Computed values

compound  symmetry  method  density [g/cm³]  energy above competing phases [meV/atom]  cohesive energy [eV/atom]  states at Fermi level [per eV per atom]
PdTaTe5  Cmcm  GGA-PBE  7.29  -25  3.76  0.27
ZrFeSb  Pnma  r²SCAN  8.01  115  4.73  0.26